{"compound": "decomposition of adsorbed Mo(C₆H₆)(CO)₃ to adsorbed Mo(C₆H₆)(CO)₂ and adsorbed CO on Mo(110) with 11.4 preadsorbed O atoms per nm²", "system": "1.75 nm² cell", "method": "r2SCAN+rVV10//rev-vdW-DF2", "remark": "the same calculation in rev-vdW-DF2 missed its lab check on clean surfaces' barriers; the layer has a lower arrangement that the search missed; the layer rearranges into a higher form than its reference, and a lower one may exist; the clean surface's cell may differ in width", "TS energy shift, covered minus clean surface, gas-referenced [eV]": 3.23}